PBEsol predicts that Y2ZrO5 (space group C2/c) (remark: doubtful) has a directionally averaged hole effective mass (harmonic mean) of 1.256 m0.
r²SCANh predicts that Ti2CaBaO6 (space group No. 123) (+2% [001] uniaxial strain, lateral dimensions fixed) has a calculated band-gap energy of 3.0 eV.